| formula | space group | functional | remark | energy of mixing from Cs2PbSnBr6 and Cs2PbSnCl6 in the Fm-3m structure [meV/atom] |
|---|---|---|---|---|
| Cs2PbSnBrCl5 | I4mm | r2SCAN | doubtful: the cell and its end members may not have kept one structure | 1.699 |